Computed values

With r²SCAN+rVV10, we obtain for ZnO(112̄0) [P6₃mc] with a Bi₂TeO₆(010) [Cmce] overlayer a work of separation of 2.29 J/m², a shortest distance across of 1.96 Å and an interface dipole of 0.599 eV.
With r²SCAN+rVV10 with HSE06 band edges, we obtain for F-43m ScNiBi(110) on P21/c SrBiO3(10-1) a valence offset (film less substrate) of 0.876 eV and a conduction offset (film less substrate) of -0.00998 eV.
With r²SCAN, we obtain for Ga₂O₆Sr₃ [R3] a net moment of 0.00 μB/atom.
Calculations on Sr₂Ru₃O₁₀(100) [C2/m] with an In(101) [I4/mmm] overlayer with r²SCAN+rVV10 yield a work of separation of 1.84 J/m², a shortest distance across of 2.06 Å and a contact potential of -0.163 eV.
Calculations on PbSe(100) [Fm3̄m] with a TmIn₃(100) [Pm3̄m] overlayer with r²SCAN+rVV10 yield a shortest distance across of 2.76 Å and an interface dipole of -0.0168 eV.
Calculations on InGaAs₂(001) [P4̄m2] [zincblende (100)] with a PbZrO₃(001) [Pbam] overlayer with r²SCAN+rVV10 yield a work of separation of 1.20 J/m², a shortest distance across of 1.88 Å and an interface dipole of -0.860 eV.
Calculations on P21 HfZrO4(001) [ferroelectric hafnia (100)] on I-42d CuBS2(101) with r²SCAN+rVV10 yield a work of separation of 0.854 J/m², a shortest distance across of 1.90 Å and an interface dipole of 0.0197 eV.
With r²SCAN+rVV10, we obtain for Imm2 Cu2GeTe3(010) on P31c Ge3N4(10-10) a shortest distance across of 2.03 Å and an interface dipole of -0.109 eV.
With r²SCAN+rVV10 with HSE06 band edges, we obtain for I4/mmm Pr2O2Te(101) on F-43m GaAs(111)B, fit 2 (remark: 4f levels left out) a valence offset (film less substrate) of -1.34 eV and a conduction offset (film less substrate) of -0.396 eV.
With r²SCAN+rVV10 with HSE06 band edges, we obtain for R-3 CaSnO3(10-14) on F-43m AlAs(110) a valence offset (film less substrate) of -2.95 eV and a conduction offset (film less substrate) of -0.127 eV.
Calculations on the LaBO₃(011) [Pnma]/SnO₂(101) [P4₂/mnm] heterointerface with r²SCAN+rVV10 with HSE06 band edges yield a valence offset (film less substrate) of 0.301 eV and a conduction offset (film less substrate) of 4.18 eV.
With r²SCAN+rVV10, we obtain for AlF₃(011̄2) [R3̄c] with a CaSO₄(010) [Cmcm] overlayer a work of separation of 0.928 J/m², a shortest distance across of 1.86 Å and an interface dipole of -1.98 eV.
With r²SCAN+rVV10 with HSE06 band edges, we obtain for the BeS(110) [F4̄3m]/RuAs₂(010) [Pnnm] heterointerface, coincidence cell 2 a valence offset (film less substrate) of -1.49 eV and a conduction offset (film less substrate) of 1.59 eV.
With r²SCAN+rVV10 with HSE06 band edges, we obtain for a HfIr₃(110) [Pm3̄m] contact to Ca₃WO₆(010) [P2₁/c] (remark: this method failed a lab check: a barrier's change between two metals on one substrate) an electron barrier of 1.01 eV and a hole barrier of 3.61 eV.
With r²SCAN+rVV10, we obtain for Ti(0001) [P6₃/mmc] with a Ti₅Si₃(101̄0) [P6₃/mcm] overlayer a work of separation of 4.38 J/m², a shortest distance across of 2.54 Å and a contact potential of -0.902 eV.
With r²SCAN+rVV10 with HSE06 band edges, we obtain for a TiN(100) [Fm3̄m] contact to LaOF(001) [P4/nmm] (remark: this method failed a lab check: a barrier's change between two metals on one substrate) an electron barrier of 1.94 eV and a hole barrier of 4.45 eV.